DFT results

Within r2SCAN+U, Rb2Ni3InF12 (R-3m) is found to have a net spin moment of 0.3 μ_B/atom.
Within r2SCAN, Mn2TiAl (P4/mmm) is found to have a net spin moment of 0.0 μ_B/atom.
TaMoSe4 (P-6m2) was studied in r2SCAN+rVV10, where its net spin moment equals 0.1 μ_B/atom.
K4NpTa3O12 (Im-3m) was studied in r2SCAN, where its net spin moment equals 0.1 μ_B/atom.
Within r2SCAN+U, Cs3Ag2PuBr9 (P-3m1) is found to have a net spin moment of 0.3 μ_B/atom.
Ti3CrPt12 (P4/mmm) was studied in r2SCAN, where its net spin moment equals 0.2 μ_B/atom.
Within r2SCAN, Li5ThO5 (C2/m) is found to have a net spin moment of 0.1 μ_B/atom.
Within r2SCAN+U, MnHfTaO6 (P4_2nm) is found to have a net spin moment of 0.0 μ_B/atom.